* Ir2NbGe2 [No. 139], on the lattice of Co2NbGe2: vdW-DF2 density of states within about 0.2 eV of the Fermi level 0.531 states/eV per atom
* Zr2W3Cr [R-3m]: GGA-PBEsol density of states within about 0.2 eV of the Fermi level 0.513 states/eV per atom